Relaxed structures from a DFT study of interstitial C near the interface of Al2O3 on 4H-SiC(0001)

They can include metastable forms and reference structures, such as a clean host or a free molecule. Learned potentials proposed many of the starting structures, and made any amorphous part.

A periodic cell (Al100C151H8O162Si150, charge -1, net moment 1 μB), relaxed in HSE06:
571
Lattice="10.6706 11.0892 0 -11.5242 11.0892 0 0.2194 0.2714 24.2736" pbc="T T T"
C -3.37 11.931 0.127
C 7.714 11.949 0.137
C -0.788 3.132 0.212
C -3.791 3.823 0.241
C -4.635 6.715 0.23
C 0.322 8.303 0.204
C -5.554 9.678 0.179
C -4.247 14.91 0.182
C 3.845 15.568 0.202
C -0.005 19.321 0.193
C 0.042 0.125 0.272
C 2.18 2.333 0.297
C 1.256 5.312 0.316
C -7.675 7.538 0.297
C -2.487 8.979 0.269
C 5.557 9.726 0.295
C -8.535 10.484 0.261
C 2.579 10.556 0.331
C -0.402 11.238 0.313
C -6.372 12.679 0.302
C -1.221 14.215 0.262
C -2.846 20.069 0.282
C -1.667 6.05 0.439
C 4.731 12.681 0.376
C 1.767 13.469 0.4
C 0.865 16.35 0.378
C -2.034 17.104 0.429
C -4.937 17.902 0.502
Si -2.503 2.586 0.801
Si -6.369 6.228 0.79
Si 1.62 7.13 0.761
Si -4.246 8.463 0.802
Si 8.994 10.751 0.847
Si -5.069 11.413 0.794
Si -2.952 13.667 0.784
Si -5.97 14.475 0.787
Si 0.446 1.875 0.855
Si 2.589 4.071 0.872
Si -3.385 5.519 0.926
Si 6.923 8.567 0.921
Si -7.203 9.243 0.911
Si 3.866 9.212 0.87
Si -10.244 9.927 0.876
Si 0.844 9.969 0.895
Si -2.125 10.736 0.871
Si 6.033 11.439 0.883
Si -8.058 12.196 0.946
Si 0.013 12.978 0.909
Si 5.176 14.424 0.873
Si -3.74 16.582 0.927
Si 1.265 18.134 0.867
Si -0.413 4.805 1.031
Si -1.251 7.775 0.999
Si 3.048 12.224 1.028
Si 2.204 15.182 1.021
Si -1.614 18.834 0.995
Si -0.808 15.865 1.072
C 5.275 6.54 1.215
C -2.496 2.58 2.734
C 2.636 4.083 2.748
C -6.361 6.269 2.726
C 4.902 6.331 2.677
C 1.768 7.03 2.692
C -4.203 8.489 2.721
C -5.064 11.437 2.714
C -2.931 13.662 2.721
C -5.931 14.437 2.71
C 0.498 1.858 2.755
C -3.369 5.53 2.806
C -1.221 7.76 2.849
C 6.94 8.549 2.803
C -7.213 9.246 2.783
C 3.891 9.222 2.764
C -10.187 9.966 2.771
C 0.913 9.973 2.784
C -2.08 10.717 2.764
C 9.032 10.735 2.755
C 6.048 11.458 2.781
C -8.054 12.19 2.798
C 0.062 12.94 2.799
C 5.18 14.417 2.779
C -3.745 16.598 2.812
C 1.324 18.098 2.779
C -0.375 4.796 2.861
C 3.046 12.198 2.864
C 2.196 15.156 2.868
C -0.79 15.874 2.902
C -1.633 18.844 2.851
Si 3.107 5.829 3.293
Si -4.643 13.176 3.335
Si -1.216 1.366 3.388
Si 0.933 3.573 3.413
Si -2.094 4.293 3.429
Si -5.079 5.049 3.41
Si 0.081 6.531 3.422
Si -2.94 7.258 3.414
Si -5.917 7.994 3.367
Si 5.224 8.041 3.401
Si -8.914 8.734 3.412
Si 2.193 8.733 3.395
Si -0.798 9.491 3.418
Si -3.788 10.214 3.372
Si 7.34 10.253 3.427
Si 4.341 10.946 3.414
Si -6.759 10.958 3.398
Si -9.766 11.695 3.395
Si 1.328 11.692 3.431
Si -1.661 12.44 3.394
Si 6.468 13.185 3.394
Si -7.612 13.936 3.383
Si -2.505 15.363 3.446
Si -5.451 16.129 3.398
Si 2.621 16.893 3.428
Si -3.347 18.348 3.427
Si -1.223 20.583 3.417
Si 3.493 13.927 3.459
Si 0.493 14.644 3.477
Si -0.359 17.613 3.471
C 3.083 5.797 5.224
C -4.637 13.17 5.25
C -1.215 1.356 5.291
C 0.933 3.561 5.297
C -2.079 4.295 5.314
C -5.071 5.045 5.306
C 0.08 6.518 5.304
C -2.932 7.255 5.301
C -5.916 7.992 5.275
C 5.196 8.011 5.293
C -8.904 8.731 5.307
C 2.2 8.731 5.291
C -0.791 9.482 5.301
C -3.782 10.207 5.269
C 7.33 10.229 5.313
C 4.335 10.948 5.305
C -6.765 10.952 5.285
C -9.757 11.69 5.286
C 1.339 11.687 5.315
C -1.649 12.435 5.293
C 6.463 13.177 5.297
C -7.613 13.915 5.277
C 3.484 13.915 5.34
C -2.497 15.376 5.328
C -5.479 16.129 5.288
C 2.623 16.877 5.322
C -0.358 17.608 5.347
C -3.353 18.347 5.315
C -1.22 20.576 5.307
C 0.498 14.642 5.351
Si 0.496 1.835 5.915
Si -2.506 2.574 5.93
Si 2.643 4.07 5.888
Si -0.358 4.789 5.918
Si -3.36 5.532 5.927
Si -6.342 6.277 5.938
Si 4.771 6.279 5.901
Si 1.791 7.003 5.906
Si -1.216 7.75 5.91
Si -4.212 8.487 5.91
Si 6.897 8.499 5.931
Si -7.192 9.227 5.917
Si 3.907 9.226 5.926
Si -10.181 9.967 5.924
Si 0.919 9.957 5.922
Si -2.077 10.706 5.906
Si 9.031 10.721 5.931
Si -5.057 11.444 5.889
Si 6.039 11.448 5.926
Si -8.047 12.185 5.898
Si 3.05 12.18 5.931
Si 0.06 12.915 5.938
Si -2.938 13.656 5.916
Si -5.903 14.405 5.897
Si 5.192 14.411 5.94
Si -3.776 16.619 5.928
Si -1.646 18.847 5.936
Si 2.203 15.149 5.957
Si -0.789 15.877 5.955
Si 1.346 18.101 5.96
C 0.497 1.822 7.8
C 2.635 4.055 7.784
C -0.362 4.777 7.803
C -3.351 5.527 7.809
C -6.341 6.271 7.827
C 4.762 6.268 7.792
C 1.782 6.986 7.798
C -1.215 7.741 7.786
C -4.21 8.481 7.791
C 6.885 8.487 7.812
C -7.19 9.228 7.812
C 3.903 9.221 7.816
C 0.924 9.944 7.801
C -10.177 9.954 7.806
C -2.071 10.699 7.787
C 9.026 10.708 7.813
C -5.056 11.438 7.771
C 6.028 11.435 7.808
C -8.046 12.179 7.783
C 3.049 12.177 7.814
C 0.069 12.908 7.818
C -2.935 13.653 7.803
C 8.156 13.654 7.818
C -5.898 14.403 7.784
C 5.192 14.406 7.827
C 2.203 15.142 7.843
C -0.787 15.874 7.835
C -3.772 16.62 7.807
C 1.347 18.09 7.848
C -1.647 18.841 7.811
Si 2.209 2.326 8.412
Si -0.798 3.044 8.419
Si 4.344 4.54 8.416
Si 1.345 5.265 8.438
Si -1.642 6.022 8.431
Si -4.627 6.757 8.449
Si 6.47 6.754 8.44
Si 3.481 7.492 8.439
Si 0.492 8.214 8.425
Si -2.502 8.969 8.417
Si 8.59 8.976 8.442
Si -5.474 9.718 8.434
Si -8.478 10.458 8.441
Si 2.621 10.451 8.444
Si -0.356 11.171 8.422
Si 10.742 11.179 8.438
Si -3.358 11.922 8.411
Si 7.727 11.922 8.44
Si -6.332 12.674 8.392
Si 4.759 12.675 8.434
Si -1.222 14.137 8.427
Si -4.198 14.906 8.442
Si -3.778 3.819 8.468
Si -7.614 7.509 8.469
Si 5.608 9.711 8.462
Si 1.778 13.412 8.451
Si 3.913 15.633 8.468
Si 0.917 16.362 8.485
Si -2.069 17.118 8.452
Si 0.055 19.323 8.455
C 2.214 2.322 10.316
C -0.814 3.014 10.293
C -1.631 6.024 10.302
C -4.623 6.749 10.325
C 6.469 6.74 10.315
C 3.469 7.483 10.334
C 0.494 8.195 10.312
C -2.501 8.967 10.29
C 8.576 8.97 10.316
C -5.462 9.722 10.328
C -8.487 10.462 10.345
C 2.618 10.451 10.339
C -0.347 11.151 10.303
C -3.361 11.912 10.3
C 7.704 11.902 10.333
C -6.33 12.677 10.259
C 4.755 12.674 10.305
C -1.226 14.118 10.3
C -7.18 15.612 10.314
C -2.06 17.119 10.325
C 0.049 19.308 10.34
C -0.784 22.245 10.327
C 1.334 5.236 10.353
C 5.597 9.7 10.37
C 1.785 13.411 10.359
C -4.186 14.913 10.359
C 6.896 14.914 10.39
C 3.914 15.621 10.374
C 0.914 16.344 10.4
C 3.054 18.606 10.367
Si 0.495 1.803 10.884
Si 2.641 4.036 10.917
Si -0.409 4.744 10.935
Si 4.772 6.257 10.925
Si 1.763 6.959 10.94
Si -1.224 7.744 10.927
Si 0.921 9.906 10.938
Si -2.07 10.678 10.881
Si 9.009 10.681 10.904
Si -5.068 11.452 10.92
Si -8.025 12.187 10.905
Si 3.062 12.172 10.938
Si 0.062 12.885 10.891
Si -2.93 13.628 10.869
Si 8.146 13.619 10.886
Si -5.887 14.386 10.901
Si -3.313 5.579 11.018
Si -4.2 8.465 10.976
Si 6.876 8.451 10.991
Si 3.89 9.206 10.955
Si -7.164 9.258 10.953
Si 5.991 11.426 10.98
Si 5.195 14.379 10.963
Si 2.21 15.13 10.979
Si -0.831 15.846 10.966
Si -3.746 16.663 11.018
Si 4.35 17.369 10.96
Si 1.335 18.088 10.96
Si -1.669 18.841 10.959
Si 0.486 21.006 10.99
H 0.549 1.775 12.357
H 4.746 6.221 12.414
H 0.075 12.837 12.366
H 4.342 17.347 12.448
O -0.567 4.606 12.512
O -1.984 10.711 12.518
O 9.061 10.706 12.541
O -3.017 13.526 12.531
O -0.99 15.707 12.546
O 2.807 4.01 12.598
O -3.146 5.746 12.638
O 1.834 6.92 12.588
O -1.336 7.882 12.578
O -4.156 8.33 12.573
O 6.883 8.298 12.586
O 3.786 9.303 12.602
O -7.116 9.473 12.559
O 0.908 9.696 12.578
O 5.798 11.524 12.628
O -5.205 11.625 12.573
O 3.18 12.222 12.607
O -7.875 12.281 12.572
O 8.031 13.521 12.551
O 5.167 14.22 12.645
O -5.888 14.271 12.577
O -3.606 16.823 12.64
O 1.351 18.082 12.591
O -1.82 18.968 12.61
O 0.433 20.793 12.642
O 2.371 15.072 12.674
Al -6.708 10.973 13.448
Al -2.996 7.395 13.523
Al 4.274 10.875 13.549
Al -7.465 13.937 13.488
Al -1.73 3.929 13.647
Al 2.05 8.454 13.629
Al -4.566 13.3 13.618
Al 3.575 13.836 13.578
Al -3.494 18.452 13.55
Al -0.924 9.37 13.656
Al 6.496 13.301 13.687
Al -2.137 15.029 13.69
Al -1.463 20.425 13.723
Al -1.923 12.019 13.785
Al 9.131 12.012 13.806
Al 1.404 19.444 13.752
Al 2.576 5.286 13.964
O -0.751 2.479 14.136
Al 2.158 16.249 14.103
O -1.171 13.579 14.191
O -0.62 11.007 14.456
O 10.401 10.969 14.49
O -6.474 12.796 14.539
O -3.793 14.729 14.542
O -3.381 3.664 14.562
O -2.391 8.837 14.593
O -8.474 9.871 14.597
O 2.744 10.041 14.619
O -3.542 12.009 14.578
O 7.521 12.013 14.622
O 4.571 12.724 14.626
O -2.928 19.902 14.633
O 3.952 4.242 14.715
O 2.898 6.935 14.706
O 0.506 8.718 14.712
O 2.374 17.926 14.747
Al -10.053 10.852 14.848
O 3.494 15.225 14.844
O -0.083 19.685 14.792
O 1.278 4.384 14.947
Al 1.096 10.876 14.906
O -9.548 12.551 14.896
O 1.607 12.591 14.921
O -1.327 5.053 15.027
O 0.82 15.444 15.04
Al 0.711 2.631 15.089
O -5.944 10.345 15.076
O 5.178 10.286 15.148
Al 0.291 13.697 15.141
O -1.776 16.142 15.101
O -3.421 6.73 15.217
O -3.908 17.774 15.246
Al -3.095 5.033 15.679
Al -4.415 11.066 15.737
Al -3.602 16.074 15.712
Al 6.675 11.048 15.802
Al 0.131 5.328 15.948
Al -7.294 9.435 15.968
Al -0.316 16.417 16.025
Al 3.83 9.453 16.069
Al -2.924 8.291 16.201
Al -6.819 12.311 16.204
Al -3.42 19.32 16.244
Al 4.254 12.266 16.312
Al -7.092 15.323 16.405
O 0.925 6.76 16.526
Al 2.813 7.007 16.469
Al 0.375 8.497 16.512
Al 3.977 15.262 16.546
Al 2.381 18.079 16.507
O 0.51 17.823 16.638
Al -0.093 19.549 16.641
O 0.126 21.556 16.619
O -0.152 2.24 16.658
O 0.631 10.489 16.655
O -0.5 13.283 16.722
O -5.307 15.314 16.71
O -6.582 7.828 16.765
O 4.506 7.861 16.848
O 2.272 8.699 16.792
O -5.148 12.348 16.814
O 5.735 15.275 16.846
O -3.743 9.907 16.867
O 7.339 9.861 16.922
O -7.634 10.932 16.934
O 5.931 12.326 16.887
O 1.868 19.79 16.855
O -1.36 8.432 17.101
O 3.502 10.883 17.122
O -7.519 13.705 17.079
O 3.234 5.371 17.222
O -1.866 19.395 17.161
O -2.227 4.968 17.296
O 3.577 13.631 17.258
O 2.781 16.448 17.309
O -2.719 15.95 17.352
Al 0.23 0.766 17.542
O 0.327 4.561 17.59
Al -0.104 11.82 17.624
Al -4.664 13.876 17.643
O -3.805 7.356 17.684
O -0.127 15.645 17.677
O -4.3 18.367 17.744
Al -1.086 3.443 17.759
Al -9.152 10.304 17.784
Al 6.367 13.85 17.776
Al -1.493 14.469 17.781
Al 1.956 10.118 17.964
O -2.988 13.506 18.055
O 8.077 13.614 18.054
Al -5.486 7.626 18.159
Al 5.581 7.668 18.24
O -9.669 12.018 18.301
Al 1.862 4.993 18.369
Al -2.521 6.332 18.366
Al -3.048 17.308 18.42
O 1.478 11.865 18.509
Al 1.416 16.087 18.458
Al -4.03 10.176 18.646
O -1.398 11.069 18.566
O 9.664 11.141 18.561
Al -8.27 13.051 18.551
O 0.098 19.907 18.632
O 0.574 8.985 18.744
Al 7.137 10.172 18.702
Al 2.842 12.966 18.739
O -5.591 9.326 18.839
Al -1.225 9.014 18.915
O 5.581 9.318 18.994
Al -1.657 19.873 18.971
O 2.321 3.387 19.156
O -5.442 14.322 19.236
O 1.897 14.46 19.237
O -0.542 2.566 19.3
O -1.331 7.169 19.34
O 2.873 9.35 19.319
O -8.458 9.845 19.306
O -6.923 12.083 19.341
O -0.922 13.587 19.297
O 6.986 11.772 19.442
Al -2.371 12.377 19.412
Al 8.689 12.44 19.374
O 5.663 14.355 19.43
O -1.828 18.068 19.433
O -5.727 6.32 19.487
O 1.697 6.301 19.543
O -4.175 11.754 19.512
O 5.241 6.364 19.586
O -2.92 9.243 19.596
O 8.216 9.164 19.646
Al -6.84 10.3 19.628
O 4.087 11.996 19.738
O 1.249 17.389 19.693
O -2.988 5.41 19.794
Al 4.281 10.184 19.84
O -3.61 16.419 19.841
Al 1.359 19.354 19.81
Al -4.636 4.944 19.98
Al 1.617 8.216 20.035
Al -5.252 15.937 19.963
Al 0.953 2.78 20.15
Al 0.527 13.853 20.205
Al -5.612 12.917 20.389
O -7.689 8.018 20.568
Al 5.527 12.965 20.686
Al -1.633 6.329 20.898
Al -6.617 6.801 21.035
O -0.916 9.614 21.008
O -10.116 12.337 20.998
Al -2.192 17.159 20.967
O -1.324 20.608 21.033
Al 4.222 6.466 21.061
O 1.116 12.412 21.092
O 0.648 4.169 21.173
O 9.032 12.041 21.228
O -1.883 12.094 21.202
O 0.222 15.216 21.242
O 2.794 7.451 21.339
O 3.323 4.998 21.379
Al 1.592 5.805 21.373
Al 8.487 8.948 21.428
Al -2.624 9.19 21.396
O -6.642 10.248 21.392
O 4.32 9.653 21.535
Al -0.296 11.246 21.526
Al 10.603 11.243 21.511
O -7.144 13.281 21.52
Al 1.063 16.84 21.452
O 0.955 19.966 21.504
O 0.021 6.99 21.562
O 1.351 9.337 21.609
O 7.026 13.837 21.647
O 2.991 16.519 21.615
O -2.793 7.414 21.707
O -4.318 13.259 21.748
O 4.006 13.646 21.679
O -5.536 15.548 21.663
O -0.583 17.808 21.746
O -4.687 5.247 21.812
O -5.369 7.898 21.805
O -3.281 18.233 21.799
O 6.075 11.673 21.913
Al -8.079 9.217 22.016
O -3.88 10.332 21.962
O -2.347 15.609 21.994
O -1.775 4.885 22.079
O 6.87 9.064 22.115
Al -8.653 12.37 22.102
Al 2.578 12.515 22.18
Al 2.888 9.011 22.436
Al -3.243 11.968 22.39
Al 7.68 12.352 22.391
Al -7.357 14.891 22.394
O 5.191 6.854 22.505
Al -0.074 8.608 22.501
Al -5.4 9.595 22.486
Al -4.013 14.942 22.463
Al -0.467 19.531 22.497
Al -3.37 4.19 22.555
Al -4.216 6.861 22.567
Al 5.632 10.156 22.613
Al -0.22 4.257 22.726
Al 3.519 15.147 22.657
Al 6.847 7.411 22.807
Al -0.733 15.306 22.77
O -8.378 10.836 23.03
O -1.812 9.211 23.15
O 2.891 10.988 23.113
O -11.121 11.462 23.131
O -8.927 13.775 23.12
O -2.229 20.227 23.145
O 1.189 5.357 23.177
O -7.512 8.031 23.152
O -0.028 11.506 23.179
O 2.183 13.909 23.22
O 0.801 16.348 23.249
H -6.175 12.884 23.482
H -1.411 6.368 23.626
H 4.94 12.923 23.558
H -1.776 17.401 23.613
Si 4.465 6.536 24.068
C 4.368 4.661 24.202
C 3.349 8.031 24.162
